{"compound": "MgCo₆Ge₂Si₄", "space_group": "P6/mmm, no. 191", "method": "DFT-PBE", "magnetic moment per atom [μB per atom]": 0.00}
{"compound": "CdZnAsI", "space_group": "R3m, no. 160", "method": "PBE+D3(BJ)", "unit-cell edge length a [Å]": 4.447, "cell length c [Å]": 21.36, "density [g cm⁻³]": 5.170, "⟨d_NN⟩ [Å]": 2.538}
{"compound": "PdCo₂NiO₄", "space_group": "P2/m, no. 10", "system": "-1.5% isotropic strain within the (100) plane", "method": "DFT-PBE", "total energy per atom referenced to zero strain [meV atom⁻¹]": 5.703, "mean biaxial stress (tension positive) [GPa]": -5.877}
{"compound": "alpha-Ti", "system": "under +3.6% shear between [0001] and [11̄00]", "method": "MEAM (force field)", "frequency of the lowest Γ-point optical mode (negative values denote imaginary frequencies) [cm^-1]": 170.0}
{"compound": "ZrSe₂", "space_group": "Pca2₁, no. 29", "observed": "ZrSe2 (hexagonal, P-3m1): density 5.48 g/cm³", "method": "DFT-PBEsol", "density [g cm⁻³]": 6.150, "⟨d_NN⟩ [Å]": 2.631, "unit-cell edge length a [Å]": 6.669, "unit-cell parameter b [Å]": 6.330, "cell length c [Å]": 6.375, "first-shell ⟨d⟩ at the Se site [Å]": 2.734}
{"compound": "PbZnSSe", "space_group": "R3m", "method": "PET-OMat-S (machine-learned potential)", "frequency of the lowest Γ-point optical mode (negative values denote imaginary frequencies) [cm^-1]": 36.99}
{"compound": "GeS", "space_group": "Fm-3m", "system": "on the lattice of GeSe", "observed": "unstrained GeS (alpha-SnS type, Pnma): bulk modulus 40.7 GPa", "method": "DFT (LDA)", "bulk modulus [GPa]": 46}
{"compound": "KAlMo₂O₈", "space_group": "P3̄m1, no. 164", "system": "-2.4% isotropic strain within the (0001) plane", "method": "DFT-PBE", "remark": "doubtful", "direction-averaged hole mass m_h (harmonic mean) [m0]": 2.542}
{"compound": "Cd3B2Pb3C2", "space_group": "P-6m2", "system": "at 12 GPa", "method": "DFT-PBE", "unit-cell edge length a [Å]": 3.825, "cell length c [Å]": 13.83, "density [g cm⁻³]": 9.519, "⟨d_NN⟩ [Å]": 2.319, "minimum distance from Pb to its nearest neighbors [Å]": 2.208, "longest Pb–X distance (X = first-shell neighbor) [Å]": 2.481}
{"compound": "hexagonal Co₂Ge", "space_group": "P6₃/mmc, no. 194", "method": "LAK", "remark": "doubtful: it includes the strain energy of another functional's geometry", "formation energy [eV atom⁻¹]": 0.33}
{"compound": "ScGa3Al2P6", "space_group": "P3m1", "method": "DFT-PBEsol", "remark": "doubtful: the cell is unstable against strain in DFT", "elastic tensor component C11 [GPa]": 136.4, "elastic tensor component C12 [GPa]": 53.63, "elastic tensor component C13 [GPa]": 45.80, "elastic tensor component C33 [GPa]": 164.4, "elastic tensor component C44 [GPa]": -36.51}
{"compound": "HfPtS₄", "space_group": "P2/m, no. 10", "system": "-2.4% isotropic strain within the (100) plane", "method": "PBE+D3(BJ)", "total energy per atom referenced to zero strain [meV atom⁻¹]": 11.31, "mean biaxial stress (tension positive) [GPa]": -3.824}